Simulation summary

r2SCAN predicts that La1 S6 Sc3 (No. 11) has a mean Bader effective charge QB of La of 1.90 e, a mean Bader effective charge QB of Sc of 1.89 e and a mean Bader effective charge QB of S of -1.26 e.